Computed values

A neutral vacant Al site (Va_Al) in Ti2WAl (P4/mmm) (32-atom simulation cell, with respect to the elemental phases) was studied in r2SCAN+SOC, where its formation energy equals 3.17 eV.